1. system (HF)<sub>2</sub>(HCl)<sub>3</sub>: counterpoise-corrected MP2/CBS with CCSD(T) correction for pairs and strains binding energy per monomer 15.8 kJ mol⁻¹